Computed values

## [Fe(NH₃)₂(OH)(H₂O)₂]+ in water, trigonal bipyramidal, quintet
B3LYP-D4/C-PCM with 12 explicit outer waters results
mean bond length from Fe to ammonia: 2.141 Å
mean bond length from Fe to hydroxide: 1.960 Å
mean bond length from Fe to water: 2.234 Å
number of hydrogen bonds donated to the outer waters: 6
number of hydrogen bonds accepted from the outer waters: 4

## triply charged cation [Fe(NH₃)₆]³⁺ in water, geometry: octahedral, multiplicity: 2
B3LYP-D4/C-PCM with 12 explicit outer waters results
mean bond length from Fe to ammonia: 2.009 Å
number of hydrogen bonds donated to the outer waters: 11
number of hydrogen bonds accepted from the outer waters: 0.00